{"formula": "β-vanadia", "sg": "P21/m", "case": "H interstitial", "xc": "the study of a defect (r²SCAN+rVV10, against HSE06's band edges)", "formation energy of interstitial H⁺ at the valence-band top, from H2 gas [eV]": -2.43}